HSE06 predicts that Na3MnSiO4(CO3) (space group P21/m) has a computed smallest direct band-gap energy Eg,dir of 3.52 eV.

HSE06 gives CaPu2Rb3S6 (space group #12) a computed smallest direct band-gap energy Eg,dir of 0.30 eV.

HSE06 predicts that spinel CdHo2S4 (remark: 4f levels left out) has a computed smallest direct band-gap energy Eg,dir of 2.05 eV.

HSE06 predicts that Be3CsF9Zn (space group #188) has a computed smallest direct band-gap energy Eg,dir of 8.92 eV and a computed Eg^SOC of 8.91 eV.

HSE06 predicts that FLiO6SrTa2 (space group #74) has a computed smallest direct band-gap energy Eg,dir of 5.62 eV, a computed Eg^SOC of 5.22 eV and a computed Eg^dir (with SOC) of 5.45 eV.

HSE06 predicts that FeK3Se3 (space group #14) has a computed smallest direct band-gap energy Eg,dir of 2.45 eV.

HSE06 predicts that F6NiOs (space group #148) has a computed smallest direct band-gap energy Eg,dir of 2.26 eV.

HSE06 gives Ba2InO11V3 (space group #14) a computed smallest direct band-gap energy Eg,dir of 4.64 eV and a computed Eg^SOC of 4.64 eV.